DFT results

With PBEsol, we obtain for TaWMoP3 (No. 146) a bulk resistivity × MFP, basal plane of 13.10 10⁻¹⁶ Ω m², a ρλ figure of merit for c-axis transport of 8.291 10⁻¹⁶ Ω m², a VRH Poisson's ratio of 0.252, a longitudinal wave velocity of the polycrystalline aggregate of 6.339 km s⁻¹, an aggregate shear-wave velocity VS of 3.649 km s⁻¹ and a Debye temperature (elastic) of 493.6 K.

Calculations on ScSb (P63/mmc) (at 0.5 GPa) with r2SCAN yield a bulk resistivity × MFP, basal plane of 49.78 10⁻¹⁶ Ω m² and a ρλ figure of merit for c-axis transport of 72.75 10⁻¹⁶ Ω m².

With r2SCAN, we obtain for Zr2Ir (No. 139) a bulk resistivity × MFP, basal plane of 14.74 10⁻¹⁶ Ω m² and a ρλ figure of merit for c-axis transport of 11.21 10⁻¹⁶ Ω m².

With PBEsol, we obtain for NbNiSi (No. 129) a bulk resistivity × MFP, basal plane of 14.43 10⁻¹⁶ Ω m², a ρλ figure of merit for c-axis transport of 6.474 10⁻¹⁶ Ω m², a VRH Poisson's ratio of 0.281, a longitudinal wave velocity of the polycrystalline aggregate of 7.025 km s⁻¹, an aggregate shear-wave velocity VS of 3.880 km s⁻¹ and a Debye temperature (elastic) of 542.9 K.

With GAM, we obtain for Si3C (No. 156) a bulk resistivity × MFP, basal plane of 34.09 10⁻¹⁶ Ω m² and a ρλ figure of merit for c-axis transport of 61.77 10⁻¹⁶ Ω m².

Calculations on Cu3Zn (No. 139) with PBEsol yield a bulk resistivity × MFP, basal plane of 6.645 10⁻¹⁶ Ω m² and a ρλ figure of merit for c-axis transport of 6.406 10⁻¹⁶ Ω m².

With r2SCAN, we obtain for YZrZn2 (No. 123) a bulk resistivity × MFP, basal plane of 15.12 10⁻¹⁶ Ω m² and a ρλ figure of merit for c-axis transport of 25.15 10⁻¹⁶ Ω m².

Calculations on Ru2Ni (I4/mmm) (on the lattice of Ru2Pt) with r2SCAN yield a bulk resistivity × MFP, basal plane of 4.724 10⁻¹⁶ Ω m² and a ρλ figure of merit for c-axis transport of 8.746 10⁻¹⁶ Ω m².